Calculated properties

Calculations on rhombohedral Mg2Hg5S7 (space group R3m) with GGA-PBEsol yield a G_VRH of 16.08 GPa, a modulus of elasticity (Hill average) of 44.23 GPa, a second-order elastic constant C11 of 87.91 GPa, a second-order elastic constant C12 of 49.66 GPa, a second-order elastic constant C13 of 42.01 GPa and a second-order elastic constant C33 of 88.49 GPa.

With HSE06, we obtain for tetragonal Pb2CaSbBr2Cl (space group P4/mmm) a second-order elastic constant C33 of 70.96 GPa, a second-order elastic constant C44 of 10.09 GPa, a polycrystalline Poisson's ratio ν (Hill average) of 0.306, an aggregate compressional wave velocity V_P of 3.117 km/s, a speed of sound (shear waves, polycrystal) of 1.647 km/s and a Θ_D (elastic) of 168.6 K.